DFT results

Formula	Symmetry	Case	measured	Functional	Remark	Result
MgCoGeO4	Imma	neutral Mg-on-Co antisite, 28-atom cell, from the pure elements	-	PBEsol	-	ΔE$_{f}$ -4.52 eV
(110) Li$_{2}$ClF surface	P4/mmm	16.5 Å thin film	-	HSE06+D3(BJ)	doubtful: the cells may differ in a second way, such as a distortion that only some of them made, so their differences needn't come from the stated change	calculated energy band gap 7.55 eV
SrAg$_{2}$Ga	R-3m	substitutional Ca impurity at the Sr site ($\mathrm{Ca_{Sr}}$), 12.5% Ca doping	-	PBEsol	-	DOS near E$_{F}$ (about ±0.4 eV) 0.470 states/eV per atom
ordered WSe$_{1.25}$S$_{0.75}$	Cm	substitutional Bi impurity at the Se site ($\mathrm{Bi_{Se}}$) (site 3 of 5), site fraction 1/10	-	PBE	doubtful: the moment doesn't fit the electron count, so bands are partly filled on this k-mesh	total spin magnetic moment of the cell 0.777 Bohr magnetons; largest local magnetic moment (spin contribution) 0.202 Bohr magnetons
PdNiSi	P-62m	substitutional Ge impurity at the Si site ($\mathrm{Ge_{Si}}$) (next to 3 Ni and 6 Pd), 16.7% Ge doping	-	r2SCAN	-	DOS near E$_{F}$ (about ±0.4 eV) 0.263 states/eV per atom
SrAg$_{2}$	Imma	neutral vacancy on the Sr sublattice ($\mathrm{V_{Sr}}$), 24 atoms per supercell	-	PBEsol	-	mean outward NN displacement Δr around the defect -0.027 Å; largest displacement of a host atom 0.121 Å
alpha-MgCl2	R-3m	sheet, 1 layer	bulk MgCl2 (R-3m): band gap 9.2 eV	r2SCAN+D3(BJ)	-	calculated minimum direct energy gap 7.093 eV
(110) TiCo surface	Pm-3m	16.6 Å thin film	-	PBEsol	-	⟨d$_{NN}$⟩ 2.495 Å; film thickness t from the outermost nuclear positions 14.66 Å; minimum distance between any two atoms 2.346 Å
2H-tungsten(IV) sulfide	P6$_{3}$/mmc	neutral O interstitial ($\mathrm{O_{i}}$), biaxially strained by +2% in the (0001) plane, supercell of 24 atoms, tungsten-rich	-	PBE+D3(BJ)	-	ΔE$_{f}$ 0.05 eV
aluminum orthoniobate	I-4m2	-	-	PBEsol	doubtful	average electron effective mass 0.53 m₀
WMo	Cmmm	(100) surface, 6.3 Å film	-	PBEsol	-	⟨d$_{NN}$⟩ 2.592 Å; film thickness t from the outermost nuclear positions 4.399 Å; minimum distance between any two atoms 2.589 Å
ilmenite NiTiO3	R-3	-	ordered moment 2.2 μB (trigonal, for Ni, 4.2 K)	PBE	not the ground state	largest local magnetic moment (spin contribution) 1.530 Bohr magnetons